compound  space group  system  theory  remark  net spin magnetisation per cell [Bohr magnetons]  largest on-site spin moment [Bohr magnetons]
Re2SSe2Te  P-1  Cr substituting for Re (next to 3 Re, 1 S, 3 Se and 2 Te), 1 in 12  MS1  -  1  1.848
pyrochlore Ta2Ca2O7  -  Gd atom occupying a Ca lattice site (Gd_Ca), 1 in 8  r2SCAN  doubtful  6.222  6.891